First-principles data

According to HSE06@PBE, Li6NBr3 [I4/m] (started as Cm) has a calculated band-gap energy of 3.36 eV.

According to DFT (r2SCAN), Cu3Au-type Pt3Cd has a C44 of 76.89 GPa, a Poisson's ratio (Hill) of 0.376, a vL (polycrystal) of 4.011 km s⁻¹, a transverse elastic wave velocity in the polycrystal of 1.791 km s⁻¹ and a Debye temperature derived from elastic moduli of 238.1 K.

At the DFT-PBEsol level, Ag4Cu3Al [Pmm2] shows a calculated band-gap energy of 0.00 eV.

According to DFT-PBE, BaCaNb2O6 [P4/mmm] has an enthalpy of formation of -2.83 eV atom⁻¹.